[DFT-r2SCAN] RbTlIn₂Se₂ (P1̄, triclinic): ΔEf = -0.7 eV per atom
[rVV10] TiV₂S₄Se₂ (P3̄m1, trigonal): volume = 19 Å3/atom
[PET-MAD-S 1.6 (machine-learned potential)] FrAgF₅ (C2/m, monoclinic) (remark: without LO-TO splitting): maximum zone-center phonon frequency (no LO-TO splitting) = 612 cm-1
[HSE06+D3(BJ)] MgTe (R3̄m, rhombohedral), -0.5% biaxial strain in the (0001) plane: lowest zone-center optical phonon frequency (negative if imaginary) = 65.44 cm-1
[DFT-r2SCAN] AlZn3 (R-3m), +1.5% biaxial strain in the (0001) plane: volume = 15 Å3/atom
[DFT-r2SCAN] K₃VO₈ (I4̄2m, tetragonal): ΔEf = -1.4 eV per atom
[DFT-r2SCAN] Nb₂Cr₃Mo (R3̄m, rhombohedral), +1% biaxial strain in the (0001) plane: volume = 15 Å3/atom
[DFT-r2SCAN] GaAl₄As₂P₃ (I4̄m2, tetragonal) (remark: without LO-TO splitting): maximum zone-center phonon frequency (no LO-TO splitting) = 463 cm-1